compound, symmetry, system, theory, remark, result
"gallium zinc oxide (amorphous, 1 Ga per 1 Zn)", -, "Zn atom (neighbours O at 1.88, 1.94, 2.03 and 2.12 Å; nearest metal Ga at 2.81 Å; 2.55 Å from the defect) at an O vacancy (charge +2; the missing O was bonded to 1 Ga and 2 Zn; nearest metals Zn at 2.5 Å, Zn at 2.5 Å, Ga at 2.8 Å, Ga at 3.1 Å and Ga at 3.4 Å)", r2SCAN ΔSCF, "not checked against measurements; a learned potential made the glass; includes a lasting rearrangement of the glass; without the cell's charged background, about 0.2 eV higher per unit of positive charge", zinc 2p core-level binding energy minus its mean value in the film without defects 0.42 eV
"indium zinc oxide (amorphous, 1 In per 2 Zn)", -, "Zn atom (with a share of the trapped electrons; neighbours O at 1.98, 2.02 and 2.06 Å; nearest metal In at 2.71 Å; 1.79 Å from the defect) at an O vacancy with one H 3.9 Å away (charge -1; as H on metal; the missing O was bonded to 1 In and 3 Zn; the metals nearest to the vacant site are In at 1.7 Å, Zn at 1.8 Å, In at 2.4 Å, In at 2.5 Å and Zn at 3.2 Å)", LAK ΔSCF on r2SCAN geometries, "not checked against measurements; a learned potential made the glass; it may ionize in a larger cell; metals trap two of the electrons, and in HSE06 such forms are almost never as stable as charge +1; includes a lasting rearrangement of the glass; without the cell's charged background, about 0.2 eV higher per unit of positive charge", zinc 2p core-level binding energy minus its mean value in the film without defects 0.11 eV
a-InGaZnO (In:Ga:Zn = 1:3:6), -, "Zn atom (neighbours O at 1.90, 1.92, 2.00 and 2.13 Å; nearest metal Zn at 2.78 Å; 2.34 Å from the defect) at an O vacancy (charge +2; the missing O was bonded to 1 Ga and 2 Zn; nearest metals Zn at 2.3 Å, Zn at 2.4 Å, Ga at 2.5 Å, Zn at 2.9 Å and Ga at 3.0 Å)", LAK ΔSCF on r2SCAN geometries, "not checked against measurements; a learned potential made the glass; without the cell's charged background, about 0.2 eV higher per unit of positive charge", zinc 2p core-level binding energy minus its mean value in the film without defects 0.71 eV
a-InGaZnO (In:Ga:Zn = 1:1:2), -, "Zn atom (neighbours O at 1.88, 1.89 and 1.95 Å; nearest metal Ga at 2.95 Å; 2.3 Å from the defect) at an O vacancy (charge +2; the missing O was bonded to 1 Ga and 3 Zn; nearest metals Zn at 2.2 Å, Zn at 2.3 Å, Zn at 2.3 Å, Ga at 2.7 Å and Zn at 3.2 Å)", r2SCAN ΔSCF, "not checked against measurements; a learned potential made the glass; without the cell's charged background, about 0.2 eV higher per unit of positive charge", zinc 2p core-level binding energy minus its mean value in the film without defects 0.93 eV
amorphous In-Zn oxide (In:Zn = 1:5), -, "Zn atom (with a share of the trapped electrons; neighbours O at 1.95, 1.95 and 2.25 Å; nearest metal Zn at 2.35 Å; 2.14 Å from the defect) at an O vacancy holding one H (charge -1; as H on metal; the missing O was bonded to 1 In and 3 Zn; nearest metals Zn at 1.9 Å, Zn at 2.0 Å, Zn at 2.1 Å, In at 2.6 Å and Zn at 3.1 Å)", HSE06 ΔSCF on r2SCAN geometries, "not checked against measurements; a learned potential made the glass; metals trap two of the electrons, and in HSE06 such forms are almost never as stable as charge +1; without the cell's charged background, about 0.2 eV higher per unit of positive charge", zinc 2p core-level binding energy minus its mean value in the film without defects 0.23 eV
a-InGaZnO (In:Ga:Zn = 2:1:2), -, "Zn atom (neighbours O at 1.92, 1.95 and 2.08 Å; H at 1.62 Å; nearest metal In at 2.83 Å; 1.62 Å from the defect) at an O vacancy holding one H (charge -1; as H on metal; the missing O was bonded to 3 In and 1 Zn; nearest metals In at 1.8 Å, In at 2.2 Å, Zn at 2.2 Å, In at 2.3 Å and Zn at 3.7 Å)", r2SCAN ΔSCF, "not checked against measurements; a learned potential made the glass; it may ionize in a larger cell; metals trap two of the electrons, and in HSE06 such forms are almost never as stable as charge +1; without the cell's charged background, about 0.2 eV higher per unit of positive charge", zinc 2p core-level binding energy minus its mean value in the film without defects 0.19 eV
CuAu-I ordered InGaAs2, P-4m2, "Zn on Ga's site next to interstitial H, In and Ga in alternate (001) planes (the real alloy is mostly random), charge 0, atom: Zn with 3 As at 2.39 to 2.42 Å, part of the defect", PBEsol ΔSCF on r2SCAN geometries, "such values missed their lab check, which had only other elements; one k-point can split like atoms by about 0.3 eV", Zn 2p binding energy minus that of zinc substituting for gallium in charge state -1 0.63 eV
"gallium zinc oxide (amorphous, 2 Ga per 1 Zn)", -, "Zn atom (with a share of the trapped electrons; neighbours O at 2.04, 2.05 and 2.07 Å; nearest metal Ga at 2.42 Å; 5.19 Å from the defect) at interstitial H (charge -1; as a hydroxyl; nearest metals Ga at 2.4 Å, Ga at 2.6 Å, Ga at 2.8 Å, Ga at 2.9 Å and Ga at 3.1 Å)", r2SCAN ΔSCF, "not checked against measurements; a learned potential made the glass; metals trap two of the electrons; without the cell's charged background, about 0.2 eV higher per unit of positive charge", zinc 2p core-level binding energy minus its mean value in the film without defects -0.26 eV
cubic indium oxide, -, "gallium replacing indium paired with zinc replacing indium (GaIn–ZnIn), charge -1, on the In site with 6 O at 2.18 Å and the In site with 6 O at 2.13 to 2.23 Å, atom: Zn with 6 O at 2.07 to 2.30 Å, part of the defect", HSE06 ΔSCF on r2SCAN geometries, "such values missed their lab check, which had only other elements", Zn 2p binding energy minus that of zinc substituting for indium in charge state -1 0.13 eV
a-InGaZnO (In:Ga:Zn = 1:2:1), -, "Zn atom (neighbours O at 1.90, 1.93 and 1.94 Å; H at 1.62 Å; nearest metal Zn at 3.05 Å; 1.62 Å from the defect) at an O vacancy holding two H (charge 0; as two H on metals; the missing O was bonded to 2 In, 1 Ga and 1 Zn; nearest metals Zn at 2.1 Å, In at 2.2 Å, Ga at 2.3 Å, In at 2.4 Å and In at 3.3 Å)", r2SCAN ΔSCF, not checked against measurements; a learned potential made the glass, zinc 2p core-level binding energy minus its mean value in the film without defects -0.34 eV
a-HfO2-coated a-In3GaZn2O8, -, Zn atom (bonded to 2 O at 1.96 to 2.06 Å and 1 Hf at 3.06 Å; 1.5 Å from the defect's centre; 1.0 Å into the amorphous In3GaZn2O8 from the interface) at an O vacancy (charge 0; 0.1 Å into the amorphous HfO2 from the interface) in a stack, r2SCAN ΔSCF on HSE06 geometries, atoms' shifts narrowly missed their lab check; one small model of the interface, Zn 2p core-level shift relative to the same atom in the defect-free structure -0.29 eV
amorphous Ga-Zn oxide (Ga:Zn = 1:5), -, "Zn atom (neighbours O at 1.97 and 2.02 Å; H at 1.67 Å; nearest metal Ga at 2.70 Å; 1.67 Å from the defect) at an O vacancy with one H 2.5 Å away (charge -1; as H on metal; the missing O was bonded to 1 Ga and 3 Zn; the metals nearest to the vacant site are Ga at 1.6 Å, Zn at 1.6 Å, Zn at 1.7 Å, Zn at 2.5 Å and Ga at 3.2 Å)", LAK ΔSCF on r2SCAN geometries, "not checked against measurements; a learned potential made the glass; metals trap two of the electrons, and in HSE06 such forms are almost never as stable as charge +1; without the cell's charged background, about 0.2 eV higher per unit of positive charge", zinc 2p core-level binding energy minus its mean value in the film without defects 0.40 eV
a-InGaZnO (In:Ga:Zn = 3:2:1), -, "Zn atom (with a share of the trapped electrons; neighbours O at 2.01, 2.09 and 2.11 Å; nearest metal Ga at 2.65 Å; 1.59 Å from the defect) at an O vacancy (charge 0; the missing O was bonded to 1 In, 1 Ga and 1 Zn; nearest metals Zn at 1.6 Å, Ga at 1.6 Å, In at 2.2 Å, Ga at 3.2 Å and Ga at 3.7 Å)", r2SCAN ΔSCF, not checked against measurements; a learned potential made the glass, zinc 2p core-level binding energy minus its mean value in the film without defects 0.12 eV
a-InGaZnO (In:Ga:Zn = 2:1:3), -, "Zn atom (with a share of the trapped electrons; neighbours O at 2.01, 2.05 and 2.09 Å; nearest metal In at 2.77 Å; 3.52 Å from the defect) at interstitial H (charge -1; as a hydroxyl; nearest metals Zn at 2.5 Å, In at 2.5 Å, Zn at 2.5 Å, Zn at 2.6 Å and In at 2.7 Å)", LAK ΔSCF on r2SCAN geometries, "not checked against measurements; a learned potential made the glass; it may ionize in a larger cell; metals trap two of the electrons, and in HSE06 such forms are almost never as stable as charge +1; without the cell's charged background, about 0.2 eV higher per unit of positive charge", zinc 2p core-level binding energy minus its mean value in the film without defects -0.47 eV
"gallium zinc oxide (amorphous, 1 Ga per 2 Zn)", -, "Zn atom (neighbours O at 1.88, 1.95, 2.01 and 2.01 Å; nearest metal Zn at 2.89 Å; 2.44 Å from the defect) at interstitial H (charge +1; as a hydroxyl; nearest metals Zn at 2.4 Å, Zn at 2.4 Å, Zn at 2.4 Å, Ga at 2.6 Å and Zn at 2.8 Å)", LAK ΔSCF on r2SCAN geometries, "not checked against measurements; a learned potential made the glass; includes a lasting rearrangement of the glass; without the cell's charged background, about 0.2 eV higher per unit of positive charge", zinc 2p core-level binding energy minus its mean value in the film without defects -0.41 eV
zinc-blende ZnS, -, "lead replacing zinc (PbZn), charge +2, atom: Zn with 4 S at 2.30 to 2.42 Å, 3.9 Å from the defect", PBEsol ΔSCF on r2SCAN geometries, "such values missed their lab check, which had only other elements", ΔBE(Zn 2p) vs. defect-free bulk 0.77 eV